Compound, System, Functional, Remark, ⁶⁷Zn NQCC (C_Q) [MHz]
amorphous InGaZnO4 of low density (5.53 g/cm³), "Zn atom (bonded to 4 O at 1.92 to 1.98 Å), defect-free, quenched sample 4", r2SCAN with semicore states, such values missed their lab check; a learned potential made the glass, 16.4